DFT results

the reaction HCOOH* → CHOH* + O* on Ru(0001) precovered with 1.3 hfac per nm², 1.59 nm² cell, hfac: hexafluoroacetylacetonate | harmonic transition-state theory on r2SCAN+rVV10//rev-vdW-DF2 (remark: the same calculation in rev-vdW-DF2 missed its lab check on clean surfaces' barriers) | lg(k_rev/s⁻¹) at 300 °C, site-normalised, unit coverages: -2.0
reaction Si2H6* → 2 SiH3* on Si-terminated tetragonal MoSi2(112) precovered with 3.6 (Cp) per nm², slab area 1.65 × 10⁻¹⁴ cm² per cell | harmonic transition-state theory on r2SCAN+rVV10//rev-vdW-DF2 (remark: the same calculation in rev-vdW-DF2 missed its lab check on clean surfaces' barriers; the layer rearranges into a higher form than its reference, and a lower one may exist; the barrier may be too high, as the path starts above the reactants' lowest state; the search may have missed a lower arrangement of the layer) | lg(k_rev/s⁻¹) at 300 °C, site-normalised, unit coverages: -4.9
H transfer to the surface (SiH₃CH₃* → SiH₂CH₃* + H*) on the Si-terminated (112) slab of tetragonal WSi₂ with a preadsorbed W layer of 18.5 atoms nm⁻², slab area 1.24 × 10⁻¹⁴ cm² per cell | harmonic transition-state theory on rev-vdW-DF2 (remark: this method missed its lab check on clean surfaces' barriers; an adsorbed state may be short-lived; the barrier may be far too high, as the path may not begin at the reactant's lowest pose; the layer is metastable; the barrier may be far too high, as the top wasn't joined to the reactant; no saddle, as the path falls straight to the products) | lg(k_rev/s⁻¹) at 300 °C, site-normalised, unit coverages: -2.5
the reaction CH3CH2I* → CH2CH2I* + H* on Mo(110) precovered with 2.9 (CH3)3CN per nm², 1.75 nm² cell | harmonic transition-state theory on optB88-vdW//rev-vdW-DF2 (remark: the same calculation in rev-vdW-DF2 missed its lab check on clean surfaces' barriers; an adsorbed state may be short-lived; the barrier may be too high, as the path starts above the reactants' lowest state; the path may rise further; only an estimate, as no saddle converged; further bonds break past the saddle) | lg(k_rev/s⁻¹) at 300 °C, site-normalised, unit coverages: 3.9
TaN(101̄1) surface reaction Ta(CH₃)₃(NH₂)Cl₂* → Ta(CH₃)₃(NH)Cl₂* + H* (ε phase, N-terminated slab) | harmonic transition-state theory on RPBE//rev-vdW-DF2 | lg(k_rev/s⁻¹) at 300 °C, site-normalised, unit coverages: -13.3
the reaction NiCl2* → NiCl* + Cl* on Ni/Si-terminated NiSi(111) precovered with 2.6 Si per nm², 1.16 nm² cell | harmonic transition-state theory on r2SCAN+rVV10//rev-vdW-DF2 (remark: the same calculation in rev-vdW-DF2 missed its lab check on clean surfaces' barriers) | lg(k_rev/s⁻¹) at 300 °C, site-normalised, unit coverages: 4.9 | log10 of the reaction probability per gas-surface collision at 300 °C: 0.0
the reaction SiFI3* → SiFI2* + I* on Si/Ti-terminated C54-TiSi2(131) (axes a < b < c) | harmonic transition-state theory on optB88-vdW//rev-vdW-DF2 (remark: the same calculation in rev-vdW-DF2 missed its lab check on barriers; it probably has a faster way to split; no saddle, as the path falls straight to the products) | lg(k_rev/s⁻¹) at 300 °C, site-normalised, unit coverages: 0.9 | log10 of the reaction probability per gas-surface collision at 300 °C: 0.0
reaction SiH3CH3* → CH3* + SiH3* on Ru/Si-terminated CsCl-type RuSi(110) precovered with 8.2 CH3 per nm², slab area 0.97 × 10⁻¹⁴ cm² per cell | harmonic transition-state theory on RPBE//rev-vdW-DF2 (remark: the surface itself rearranges; the layer rearranges into a higher form than its reference, and a lower one may exist; the saddle has no imaginary mode on a rigid slab; the saddle is mainly another motion than the bond's breaking) | lg(k_rev/s⁻¹) at 300 °C, site-normalised, unit coverages: 3.8